{"formula": "NaSbTi2O6", "sg": "C2/m", "xc": "MACE-MPA-0 (machine-learned potential)", "minimum optical phonon frequency ω_min at the Γ point (imaginary modes negative) [cm-1]": -155.2}